Computed values

Within PBEsol, CGaMo2 [No. 12] (remark: doubtful: it relaxed to a cell whose proportions differ from the given one's by over 8%) is found to have a minimum optical phonon frequency ω_min at the Γ point (imaginary modes negative) of 73.01 cm^-1. Sr2CaSnTe4 [P2/m] was studied in PBEsol, where its mh* (harmonic average over directions) equals 0.812 m_e, its arithmetic mean of the Voigt and Reuss shear moduli equals 22.63 GPa, its Hill-averaged Young's modulus equals 56.94 GPa, its VRH Poisson's ratio equals 0.258, its polycrystalline longitudinal sound velocity equals 3.658 km s⁻¹ and its speed of sound (shear waves, polycrystal) equals 2.089 km s⁻¹. Within OFR2, LiMgIrSn [F-43m] is found to have an E_form of -0.47 eV atom⁻¹. Within PBEsol, AgAlS2 [P63/mmc] is found to have a total (electronic + ionic) dielectric constant of 10.2.